Calculated properties

Within PBEsol with the coupling to phonons, SrNiSb (#109) is found to have a Sommerfeld coefficient of 4.87 mJ/(mol K²).